First-principles data

DFT (r2SCAN) predicts that gallium replacing aluminum adjacent to lithium replacing aluminum in aluminum nitride (AlN) (charge state -2) has a net Bader charge of one aluminum atom located 3.8 Å from the centre of the defect of 2.41 e and an avg. Bader charge (2 Al sites, 4.4 Å from defect center) of 2.41 e.
r2SCAN on r2SCAN+rVV10 geometries predicts that an Al atom (in AlCl2; bonded to 2 Cl, and to 3 O of the surface) of the adsorbed product of the step O-H* + AlCl3 → O-AlCl2* + HCl on a-Ta2O5 with OH coverage of 4.7 nm⁻² (surface coverage 0.79 nm⁻²) (remark: one small patch, and a learned potential made the glass; the surface is metastable, as it has a lower form; the product may have lower forms) has a Q_Bader of Al (ground state) of 2.47 e, a Bader charge on core-ionised Al, counting the hole's positive charge of 2.79 e and a Bader electrons gained by the adsorbate upon core-hole creation (overestimates the charge transfer) of 0.31.
DFT (r2SCAN) predicts that an Al atom (bonded to 4 O at 1.78 to 1.90 Å and 1 N at 1.95 Å; 2.4 Å into the amorphous Al2O3 from the electrode's outer plane) in a stack of amorphous Al2O3 between TaN(001) electrodes (remark: one small model of the interface; the stack has a lower, rebuilt form) has a topological (Bader) charge of Al in the ground state of 2.57 e and an electron gain on the core-hole atom in bands within about 1 eV of the Fermi level of 0.04.
DFT (r2SCAN) predicts that aluminum diffusing by the vacancy mechanism in rhodium silicide (RhSi) (No. 62) (replacing silicon, paired with a silicon vacancy, b the shortest and c the longest axis) has a net Bader charge of the Al atom in the transition state of 2.06 e, an Al magnetic moment at the saddle point of 0 μB, a relaxation volume ΔV_rel at the transition state of 0.0 Å3, a d_min(Al-Rh) at the TS of 2.40 Å and a d_min(Al-Si) at the TS of 2.40 Å.
r2SCAN on r2SCAN+rVV10 geometries predicts that a surface Al atom (bonded to 6 Ru and 4 Al, and to 2 C and Co of the adsorbate; 0.2 Å below the adsorbate-free surface's top heavy atom) beside intact adsorbed dicobalt hexacarbonyl tert-butylacetylene on clean (110) surface of RuAl (surface coverage 1.00 nm⁻²) (remark: partly dissociated, with a bond stretched by over 18%; at best metastable, as a reacted form is lower) has a Q_Bader of Al (ground state) of 2.04 e and a Bader charge on core-ionised Al, counting the hole's positive charge of 0.73 e.
DFT (r2SCAN) gives aluminum replacing carbon in hafnium carbide (HfC) (No. 225) a QTAIM atomic charge q(Al) of -0.19 e, a magnetic moment on the Al atom of 0 μB, an Ω_rel of 12.4 Å3 and a d_min(Al-Hf) of 2.53 Å.
r2SCAN on r2SCAN+rVV10 geometries gives an Al atom (in CH2Al; bonded to C, and to 3 O of the surface) of the adsorbed product of the step O-AlMe2* → O-Al(CH2)* + CH4 (earlier: AlMe3 monomer binds at O-H and loses Me as CH4) on hydroxylated α-Al2O3(0001) (15.3 bridging OH/nm²) (surface coverage 0.73 nm⁻²) (remark: the product may have lower forms) a Q_Bader of Al (ground state) of 2.26 e, a Bader charge on core-ionised Al, counting the hole's positive charge of 2.37 e and a Bader electrons gained by the adsorbate upon core-hole creation (overestimates the charge transfer) of 0.35.
r2SCAN on r2SCAN+rVV10 geometries gives an Al atom (in AlCl2; bonded to 2 Cl, and to 2 O of the surface) of the adsorbed product of the step O-H* + AlCl3 → O-AlCl2* + HCl on hydroxyl-terminated bixbyite In2O3(111) with 3.4 bridging OH groups per square nanometer (surface coverage 0.56 nm⁻²) (remark: the product may have lower forms) a Q_Bader of Al (ground state) of 2.43 e, a Bader charge on core-ionised Al, counting the hole's positive charge of 2.75 e and a Bader electrons gained by the adsorbate upon core-hole creation (overestimates the charge transfer) of 0.30.
r2SCAN on r2SCAN+rVV10 geometries predicts that an Al atom (in C4H10AlO; bonded to O and C, and to 3 O of the surface) of the adsorbed product of the step O-H* + AlMe2(OiPr) → O-AlMe(OiPr)* + CH4 on hydroxylated β-Ga2O3(010), with 5.8 terminal OH and 5.8 bridging OH per nm² (coverage 0.73 per nm²) (remark: the product may have lower forms) has a Q_Bader of Al (ground state) of 2.45 e, a Bader charge on core-ionised Al, counting the hole's positive charge of 2.76 e and a Bader electrons gained by the adsorbate upon core-hole creation (overestimates the charge transfer) of 0.33.
DFT (r2SCAN) gives aluminum replacing titanium adjacent to magnesium replacing titanium in rutile (TiO2) (charge -3, atom: Al with 6 O at 1.87 to 1.95 Å, part of the defect) a QTAIM atomic charge of Al in the ground state of 2.52 e.
DFT (r2SCAN) predicts that aluminum replacing hafnium adjacent to tantalum replacing hafnium in ordered Hf0.5Zr0.5O2 (No. 7) (polar orthorhombic phase, Hf and Zr in alternate (001) planes, charge 0, atom: Al with 6 O at 1.89 to 2.14 Å, part of the defect) has a QTAIM atomic charge of Al in the ground state of 2.52 e.
DFT (r2SCAN) predicts that an Al atom (bonded to 1 Cl at 2.24 Å and 8 Ti at 2.66 to 3.20 Å; bonded to the added Cl; 0.3 Å into the electrode from the electrode's outer plane) at Cl on O's site (1.9 Å into the amorphous HfO2 from the electrode's outer plane) in a stack of Ti3AlC(001)/a-HfO2/Ti3AlC(001) stack (remark: one small model of the interface; the stack's own moments are left out) has a topological (Bader) charge of Al in the ground state of -0.54 e.